- (11-22) grain boundary in ruthenium with interstitial carbon at both site 2 and site 3: r2SCAN (our DFT code, on a learned potential's structure, mesh ang: 32) segregation energy per defect -0.9 eV, boundary energy -0.42 J/m²
- oxygen on W(110) at -2% strain: HSE06 (our DFT code, free layers: 4, layers: 7) O adsorption energy at 1/4 ML -4.12 eV, O adsorption energy from 1/4 to 1/2 ML -4.08 eV, change in work function at 1/4 ML -0.05 eV
- O/Pd(111) (3 L O2 at 350 K): the mean of r2SCAN and BEEF-vdW adsorption energy of the last O atoms -1.41 eV, mean O adsorption energy -1.42 eV
- Ga migration along Si²⁺-O-Si²⁺ at a thick Si(001)/SiO2 interface (model E, across site 19, Si-O-Si angle 150°): HSE06 (CP2K, on a learned potential's structure, spin orbit: False) formation energy relative to the atom in crystalline Si 3.53 eV
- a Σ19(331) grain boundary in Rh with N in hole 1: r2SCAN (VASP, on a learned potential's structure, cutoff ev: 450, mesh ang: 32, semicore: True) segregation energy per defect -0.99 eV, boundary energy 0.26 J/m²
- Ga for Si in plane 2 (site 1, with 2 Ge and 2 Si as neighbours) at a contact of amorphous Ti0.50(Si,Ge)0.50 on Si0.5Ge0.5, wide sample 7: r2SCAN (VASP, relaxed, k points: 3) segregation energy from the bulk -0.59 eV, shift of the electron barrier 0.103 eV, volume added by the dopant 0.540 Å³
- (10-12) grain boundary in Ru with interstitial O at site 1: r2SCAN (our DFT code, on a learned potential's structure, mesh ang: 28, transmission mesh ang: 130) specific resistance 0.718 fΩ m²
- As diffusion step along Si⁰–Si²⁺–O for entry 8 of Si(111)–SiO2 interface model A (Si–Si separation of 2.41 Å, Si–O–Si angle of 130 degrees): r2SCAN (VASP, on a learned potential's structure, mesh: 2) energy change in the hop 1.25 eV
- oxygen on a monolayer of Ru on Ir(111) at +7.5% strain: BEEF-vdW (VASP, free layers: 2, k points: 12, layers: 4, spin orbit: False) O adsorption energy at 1/4 ML -3.21 eV, upright O vibration at 1/4 ML 398 cm⁻¹
- boron impurity occupying silicon site 2 in plane 4, surrounded by 4 Si, at an amorphous Hf0.50Si0.50 contact on silicon (sample 1): HSE06+SOC segregation energy from the bulk -0.66 eV, shift of the electron barrier 0.968 eV
- oxygen on a monolayer of Re on Os on Re(0001) at +2% strain: the mean of r2SCAN and BEEF-vdW O adsorption energy from 1/2 to 1 ML -3.26 eV, energy of swapping the top two layers under oxygen 0.34 eV/atom
- the insertion of BF into H3C-SiH3: CCSD(T) (Psi4, basis: cc-pV(T+d)Z) singlet-triplet gap of the attacker 349.71 kJ/mol
- gallium dopant replacing silicon at site 3 of atomic plane 5 (coordinated by 4 Si) at the interface between silicon and amorphous Ti0.50Si0.50, wide sample 3: r2SCAN (VASP, relaxed) segregation energy from the bulk -0.72 eV, shift of the electron barrier 0.378 eV, volume added by the dopant 2.09 Å³
- oxygen on a monolayer of Rh on Ru on Os(0001): r2SCAN (VASP, four layers) O adsorption energy at 1/4 ML -2.10 eV, change in work function at 1/4 ML 0.47 eV
- O/Pd(1 ML)/Rh/Ru(0001): HSE06 (VASP, free layers: 2, k points: 12, layers: 4) O adsorption energy at 1/4 ML -0.54 eV, change in work function at 1/4 ML 0.93 eV
- Σ = 9 (221) CSL boundary in cobalt with the atom at the expanded site replaced by fluorine: DFT-r2SCAN excess volume 0.784 Å, specific resistance 1.082 fΩ m²